Calculated properties

r2SCAN+rVV10 run on monoclinic CsRbPo5 (Cm, monoclinic) finished: mean Bader charge (Cs) = 0.73 e, mean Bader charge (Rb) = 0.78 e, mean Bader charge (Po) = -0.30 e
r2SCAN run on orthorhombic Na2Cd(PO4)F (Pnma, orthorhombic) finished: mean Bader charge (Na) = 0.89 e, mean Bader charge (Cd) = 1.41 e, mean Bader charge (P) = 3.86 e, mean Bader charge (O) = -1.56 e, mean Bader charge (F) = -0.83 e
r2SCAN+rVV10 run on monoclinic Cs3Ti3Te11 (P2_1/c, monoclinic) finished: nearest neighbours (Ti–Te) = 2.65 Å, nearest neighbours (Cs–Te) = 3.71 Å
r2SCAN+rVV10 run on C16H10Cl4O6Zn (P-1) finished: distance to the next valence band = 0.01 eV
HSE06 run on trigonal CsRb2H3 (P-3m1, trigonal) finished: theoretical least direct gap = 3.57 eV, theoretical band gap with spin-orbit coupling = 3.54 eV
r2SCAN shifted to the HSE06 gap run on hexagonal NaCe3GeS7 (P6_3, hexagonal) finished: onset of direct absorption at 1 per μm = 3.15 eV, theoretical onset above band gap = 0.26 eV, onset of direct absorption at 10 per μm = 4.66 eV, direct absorption at 589 nm = 0.00 per μm, efficiency of an ideal solar cell 0.5 μm thick by direct absorption = 2.2 %
r2SCAN run on monoclinic Cu2Au5Zn5 (C2/m, monoclinic) finished: states at the Fermi level per eV per atom of its element (Cu 3d) = 0.084, states at the Fermi level per eV per atom of its element (Au 5d) = 0.060, states at the Fermi level per eV per atom of its element (Zn 3d) = 0.005
r2SCAN+U shifted to the HSE06 gap run on orthorhombic sodium nickel trifluoride (NaNiF3) (Pnma, orthorhombic) finished: refractive index at long wavelengths = 1.48, electronic permittivity = 2.19, refractive index at 589 nm = 1.49, birefringence at long wavelengths = 0.001, birefringence at 589 nm = 0.001, Abbe number = 67 [experiment: refractive index = 1.462 (at 589 nm)]
r2SCAN run on monoclinic ScFeP (P2_1/m, monoclinic) finished: resistivity times mean free path along worst axis = 60.2 ×10⁻¹⁶ Ω m², spin polarisation of current = -45 %
r2SCAN run on monoclinic Sc3Pd2Au2 (C2/m, monoclinic) finished: plasma frequency = 3.28 eV, rms Fermi velocity = 3.24 ×10⁵ m/s, resistivity times mean free path = 17.6 ×10⁻¹⁶ Ω m², lowest plasma frequency = 2.94 eV, highest plasma frequency = 3.65 eV, resistivity times mean free path along best axis = 15.2 ×10⁻¹⁶ Ω m²
r2SCAN run on orthorhombic HfTa2Ru (Immm, orthorhombic) finished: interband ε2 (0.5 eV) = 27, interband ε2 (0.75 eV) = 17, interband ε2 (1 eV) = 22, interband ε2 (1.25 eV) = 26, interband ε2 (1.5 eV) = 29, interband ε2 (2 eV) = 33
r2SCAN run on CsGaHP3O10 (Pca21) finished: mean Bader charge (Cs) = 0.93 e, mean Bader charge (Ga) = 2.14 e, mean Bader charge (H) = 0.67 e, mean Bader charge (P) = 3.89 e, mean Bader charge (O) = -1.54 e